DFT results

We ran DFT (PBE) on a film, in (100) orientation, of FeCo2Ni2 (about 11 Å thick (on the ordered crystal's own axes)) and found that its net magnetic moment is 1.47 μB per atom. We ran DFT (r2SCAN) on the (110) facet of Fe5Co4Ni (P4/mmm, No. 123) (7.9 Å film) and found that its net magnetic moment is 2.24 μB per atom. When manganese phosphorus triselenide (R-3, No. 148) is calculated with r2SCAN+rVV10 (remark: not the ground state), the net magnetic moment is 1.00 μB per atom. When fcc cobalt is calculated with DFT (PBE), the net magnetic moment is 1.64 μB per atom. Measurements on Co (Fm-3m) find a saturation moment per atom of 1.7 μB (fcc, approximate value). We ran DFT (PBE) on the (100) facet of FeCo3 (P2/m, No. 10) (8.4 Å film) and found that its net magnetic moment is 1.93 μB per atom. We ran DFT (PBE) on Na2MnCl4 (Pbam, No. 55) and found that its net magnetic moment is 0.71 μB per atom. When the (110) facet of Fe2CoNi (P4/mmm, No. 123) (6.2 Å film) is calculated with DFT (PBE), the net magnetic moment is 2.04 μB per atom. We ran DFT (PBEsol) on the (110) surface of RhCo4 (I4/m) (11.9 Å film) and found that its net magnetic moment is 1.54 μB per atom. When CoNiPd2 (Pmm2, No. 25) is calculated with DFT (PBEsol), the net magnetic moment is 0.79 μB per atom. We ran DFT (LDA) on the (110) facet of V2MnFe (P4/mmm, No. 123) (8.0 Å film) and found that its net magnetic moment is 0.00 μB per atom. When europium selenide (Fm-3m, No. 225) is calculated with DFT (PBEsol), the net magnetic moment is 3.47 μB per atom. Experiment gives EuSe (Fm-3m) a saturation moment per atom of 3.35 μB (0 K). We ran DFT (PBEsol) on the (100) facet of Co3Ag (Pmmn, No. 59) (6.2 Å film) and found that its net magnetic moment is 1.34 μB per atom.